Simulation summary

Task: estimate the DFT-PBE result for AuMgSb (P63/mmc).
Answer: average volume per atom 22 Å3/atom

Task: estimate the r2SCAN+rVV10 result for Cl3MgRhSe (P21/m).
Answer: average volume per atom 21 Å3/atom

Q: What does DFT-r2SCAN give for AuLi2N3 (R-3m)?
A: The average volume per atom is 11 Å3/atom.

Q: What does r2SCAN+rVV10 give for LiNa2SbSe3 (P213)?
A: The average volume per atom is 24 Å3/atom.

Task: estimate the DFT-HSE06 result for ordered Cd0.5Zn0.5SiAs2 (I-4).
Answer: average volume per atom 23 Å3/atom

Q: What does DFT-HSE06 give for tetragonal CdCu2GeSe4?
A: The average volume per atom is 23 Å3/atom.

Task: estimate the DFT-r2SCAN result for AsRhS (Pmn21).
Answer: average volume per atom 17 Å3/atom

Task: estimate the r2SCAN+rVV10 result for BeF8Pb3 (R3).
Answer: average volume per atom 16 Å3/atom